Formula & Symmetry & System & Method & Remark & Result \\
\hline
Ta4CN & I-4m2 & - & SevenNet-l3i5 (machine-learned potential) & - & lowest ω_opt(Γ) (< 0 if imaginary) 103.6 cm⁻¹ \\
cubic Al8 Ni1 Pt3 & Pm-3m, No. 221 & - & MACE-MPA-0 (machine-learned potential) & - & lowest ω_opt(Γ) (< 0 if imaginary) 97.29 cm⁻¹ \\
Gd3GaO & Pm-3m & - & DFT (r2SCAN) & not the ground state & lowest ω_opt(Γ) (< 0 if imaginary) 79.26 cm⁻¹ \\
tetragonal Ag2 K1 Sb1 Se4 & I-42m, No. 121 & -0.5% (100) biaxial strain & MACE-MPA-0 (machine-learned potential) & - & lowest ω_opt(Γ) (< 0 if imaginary) 24.82 cm⁻¹ \\
tetragonal Ba1 Cu2 In1 Sn1 & I-4m2, No. 119 & - & DFT (PBEsol) & - & lowest ω_opt(Γ) (< 0 if imaginary) 84.08 cm⁻¹; basal-plane ρ_e-ph at room temperature 17.32 μΩ·cm; phonon resistivity ρ_ph parallel to c at room temperature 39.09 μΩ·cm; electron-phonon interaction constant lambda 0.467; electronic mean free path at room temperature 6.701 nm \\
orthorhombic As4 Ga5 Sb1 & Imm2, No. 44 & - & DFT (r2SCAN) & - & lowest ω_opt(Γ) (< 0 if imaginary) 57.73 cm⁻¹ \\
tetragonal Ba1 Cu2 N1 Si2 & I4/mmm, No. 139 & - & vdW-DF3-opt2 & - & lowest ω_opt(Γ) (< 0 if imaginary) 92.48 cm⁻¹ \\
stannite Cu2HgSnSe4 & I-42m & +0.5% uniaxial strain along [110] & DFT (PBEsol) & - & lowest ω_opt(Γ) (< 0 if imaginary) 35.97 cm⁻¹ \\